At the HSE12 level, a neutral carbon-site vacancy (V(C)) (next to 4 Al) in Al4Ta2C5 (space group C2/m, no. 12) (33-atom supercell) shows a DOS within ~0.4 eV of E_F of 0.097 states/eV per atom. At the PET-OMAD-S (machine-learned potential) level, In3Al3P2As4 (space group C222) shows a VRH shear modulus G of 30.52 GPa, an isotropic Young's modulus in the Voigt–Reuss–Hill (VRH) scheme of 79.04 GPa, a Poisson's ratio (Hill) of 0.295 and an empirical Vickers hardness estimate of 4.608 GPa. At the sX-LDA level, the (100) surface of RbAuSeS2 (space group C2/c) (12.1 Å film) shows a calculated energy gap of 2.02 eV. At the r²SCAN level, W4Cr9 (space group R-3m) shows a volume per atom of 12.9 Å³/atom. At the HSE06 level, a tellurium substitutional on antimony (Te(Sb)) in Sc4AsSbBi2 (space group P2/m, no. 10) (1-in-4 replacement) (remark: doubtful: it includes the strain energy of another functional's geometry) shows a substitution energy of -0.56 eV. According to GGA-PBEsol, HCrO2 (space group Cc, no. 9) (remark: doubtful: it relaxed to a cell whose proportions differ from the given one's by over 8%) has a maximum site-projected spin moment of 2.393 μ_B. According to HSE06, a tungsten substitutional on tantalum (W(Ta)) in TaNb2AlB8 (space group P6/mmm, no. 191) (1-in-4 replacement) has a DOS within ~0.4 eV of E_F of 0.221 states/eV per atom. At the MACE-MPA-0 (machine-learned potential) level, a zinc substitutional on copper (Zn(Cu)) in TiCu2Ga (space group Fm-3m, no. 225) (1-in-16 replacement) shows a substitution energy of 0.38 eV.